DFT results

## Ag9BiIn2 (P4/mmm, no. 123), neutral indium vacancy, 24 atoms/cell
hybrid DFT (HSE06) results
density of electronic states g(E) within roughly 0.4 eV on either side of the Fermi level: 0.262 states/eV per atom

## AuS4V2 (Imm2, no. 44)
DFT-PBEsol results
density of electronic states g(E) within roughly 0.4 eV on either side of the Fermi level: 0.582 states/eV per atom

## AgBrCl, neutral silver vacancy in a sheet, 36 atoms/cell
optB88-vdW results
density of electronic states g(E) within roughly 0.4 eV on either side of the Fermi level: 0.763 states/eV per atom

## C2HfN3Zr4 (I4mm, no. 107)
DFT (r2SCAN) results
density of electronic states g(E) within roughly 0.4 eV on either side of the Fermi level: 0.255 states/eV per atom

## Y7Ga3N2 (P2/m)
MS-B86bl results
density of electronic states g(E) within roughly 0.4 eV on either side of the Fermi level: 0.420 states/eV per atom

## Ge2Si13Yb9 (R3, no. 146), far configuration
optB88-vdW results
remark: doubtful
density of electronic states g(E) within roughly 0.4 eV on either side of the Fermi level: 0.386 states/eV per atom

## Zr2AuAl2 (P4/mbm), Pt substituting for Au, 1 in 8
r2SCAN+SOC results
density of electronic states g(E) within roughly 0.4 eV on either side of the Fermi level: 0.378 states/eV per atom

## MnSi2V5 (P-4m2, no. 115)
AM05 results
remark: doubtful: the average over energy may be far from the value at the Fermi level itself, and can even change the other way
density of electronic states g(E) within roughly 0.4 eV on either side of the Fermi level: 0.895 states/eV per atom

## YbAgGe (P-62m)
HSE12 results
density of electronic states g(E) within roughly 0.4 eV on either side of the Fermi level: 0.469 states/eV per atom

## BInP2 (P3m1, no. 156), iron incorporated on the indium sublattice (site 1 of 2), site fraction 1/8
TASK results
density of electronic states g(E) within roughly 0.4 eV on either side of the Fermi level: 0.140 states/eV per atom

## filled skutterudite Co4Sb12Sn
optB86b-vdW results
density of electronic states g(E) within roughly 0.4 eV on either side of the Fermi level: 0.364 states/eV per atom

## Ca3Ni2Sb4Zn2 (P-3m1, no. 164), neutral zinc-on-calcium antisite defect (9-fold site), 33 atoms/cell
MGGAC results
density of electronic states g(E) within roughly 0.4 eV on either side of the Fermi level: 0.499 states/eV per atom

## cubic zirconium mononitride
rev-vdW-DF2 results
density of electronic states g(E) within roughly 0.4 eV on either side of the Fermi level: 0.311 states/eV per atom

## palladium monotelluride (PdTe) (R-3m, no. 166), arsenic incorporated on the tellurium sublattice, site fraction 1/14
r2SCAN+rVV10 results
density of electronic states g(E) within roughly 0.4 eV on either side of the Fermi level: 0.481 states/eV per atom

## Al6Ba2CuPd (R-3m, no. 166)
TASK results
density of electronic states g(E) within roughly 0.4 eV on either side of the Fermi level: 0.234 states/eV per atom

## MoSi2-type PdTi2, vanadium incorporated on the titanium sublattice, 25% V doping
WC results
density of electronic states g(E) within roughly 0.4 eV on either side of the Fermi level: 1.050 states/eV per atom

## Sn5HgSe6 (C2/m)
DFT-PBEsol results
density of electronic states g(E) within roughly 0.4 eV on either side of the Fermi level: 0.309 states/eV per atom

## CaMgAl (C2/m), neutral Mg-on-Al antisite, 36-atom cell
hybrid DFT (HSE06) results
density of electronic states g(E) within roughly 0.4 eV on either side of the Fermi level: 0.446 states/eV per atom

## AuSr2 (Pnnm, no. 58), neutral gold vacancy, 24 atoms/cell
DFT (r2SCAN) results
density of electronic states g(E) within roughly 0.4 eV on either side of the Fermi level: 0.702 states/eV per atom

## F6GaPd (P-1, no. 2), neutral fluorine vacancy (site 2 of 3), 32 atoms/cell
r2SCAN+D3(BJ) results
density of electronic states g(E) within roughly 0.4 eV on either side of the Fermi level: 0.371 states/eV per atom

## Cr2WMoN4 (P3m1), F substituting for N (site 3 of 8), 4.17% F
DFT-PBEsol results
density of electronic states g(E) within roughly 0.4 eV on either side of the Fermi level: 0.591 states/eV per atom

## Al2C2V3W (P3m1, no. 156), neutral tungsten-on-aluminum antisite defect (next to 6 Al and 6 V), 32 atoms/cell
r2SCAN+SOC results
density of electronic states g(E) within roughly 0.4 eV on either side of the Fermi level: 0.554 states/eV per atom

## Fe5Si3 (Im-3m), Mn substituting for Fe (next to 8 Fe), 10% Mn
rev-vdW-DF2 results
density of electronic states g(E) within roughly 0.4 eV on either side of the Fermi level: 0.589 states/eV per atom
electron spin polarization in an energy window around EF: 29.34 %
total spin moment ms of the cell: 6.873 Bohr magnetons
maximum atom-resolved spin moment: 2.507 Bohr magnetons

## La2MgSi3Zn4 (C222, no. 21)
mTASK results
density of electronic states g(E) within roughly 0.4 eV on either side of the Fermi level: 0.256 states/eV per atom

## TiTa2AlC2 (P63/mmc), neutral Ta vacancy, 48-atom cell
DFT-PBEsol results
density of electronic states g(E) within roughly 0.4 eV on either side of the Fermi level: 0.312 states/eV per atom

## D019 Ir3Mo, tantalum incorporated on the molybdenum sublattice, site fraction 1/6
DFT (LDA) results
density of electronic states g(E) within roughly 0.4 eV on either side of the Fermi level: 0.573 states/eV per atom

## AlPt3 (I4/mcm, no. 140), tungsten incorporated on the platinum sublattice (site 1 of 2), 16.7% W doping
DFT-PBEsol results
density of electronic states g(E) within roughly 0.4 eV on either side of the Fermi level: 0.837 states/eV per atom

## ordered AlAs0.5Sb0.5 (Cm, no. 8)
HSE12s results
density of electronic states g(E) within roughly 0.4 eV on either side of the Fermi level: 0.251 states/eV per atom

## C3Ga2Hf5 (P-1, no. 2)
DFT (r2SCAN) results
density of electronic states g(E) within roughly 0.4 eV on either side of the Fermi level: 0.246 states/eV per atom

## perovskite strontium ferrate(IV), germanium incorporated on the iron sublattice, 25% Ge doping
HSE12s results
density of electronic states g(E) within roughly 0.4 eV on either side of the Fermi level: 0.096 states/eV per atom
electron spin polarization in an energy window around EF: 85.24 %
total spin moment ms of the cell: 12 Bohr magnetons
maximum atom-resolved spin moment: 3.881 Bohr magnetons

## Al5Co2Ti (I4/mmm, no. 139), ruthenium incorporated on the cobalt sublattice, site fraction 1/8
DFT (LDA) results
density of electronic states g(E) within roughly 0.4 eV on either side of the Fermi level: 0.525 states/eV per atom

## Au3Cu8 (C2/m, no. 12)
DFT-PBEsol results
density of electronic states g(E) within roughly 0.4 eV on either side of the Fermi level: 0.299 states/eV per atom